DFT results

- MgZnSc3SbS8 (space group Pmm2, #25): G0W0@r2SCAN p-type Fermi surface complexity factor N_v*K* from G0W0 4.3, m_h* (G0W0, lightest direction) 0.62 m_0, G0W0 hole effective mass along the heaviest direction 15.7 m_0, assured Fermi surface complexity factor for holes from G0W0 4.3, assured G0W0 hole DOS effective mass 2.49 m_0
- Mg2InSbTe2 (space group Pmn2_1, #31): G0W0@r2SCAN p-type Fermi surface complexity factor N_v*K* from G0W0 3.2, m_h* (G0W0, lightest direction) 0.12 m_0, G0W0 hole effective mass along the heaviest direction 23.67 m_0, assured Fermi surface complexity factor for holes from G0W0 3.2, assured G0W0 hole DOS effective mass 0.66 m_0
- SrPbSeS (space group P4/mmm): G0W0@r2SCAN p-type Fermi surface complexity factor N_v*K* from G0W0 2.0, m_h* (G0W0, lightest direction) 0.10 m_0, G0W0 hole effective mass along the heaviest direction 0.24 m_0, assured Fermi surface complexity factor for holes from G0W0 2.0, assured G0W0 hole DOS effective mass 0.21 m_0
- Zr3GeO8 (space group I-42m, #121): G0W0@r2SCAN p-type Fermi surface complexity factor N_v*K* from G0W0 1.6, m_h* (G0W0, lightest direction) 2.49 m_0, G0W0 hole effective mass along the heaviest direction 2.78 m_0, assured Fermi surface complexity factor for holes from G0W0 1.6, assured G0W0 hole DOS effective mass 3.64 m_0